crystal	space group	system	functional	strain energy per atom [meV per atom]	average in-plane stress (σ_xx + σ_yy)/2 (tensile > 0) [GPa]
B11 TiAg	P4/nmm	-1.5% biaxial strain in the (001) plane	EAM (force field)	2.085	-1.324
B1 LiF	-	ε_biax = +1% in the (111) plane, all other strains zero	PBEsol	0.362	1.815